Q: What does RPBE give for a single lead atom on the (0001) face of osmium (remark: the same calculation in r2SCAN+rVV10 missed its lab check on barriers)?
A: The hopping diffusion barrier in the easiest direction is 0.050 eV.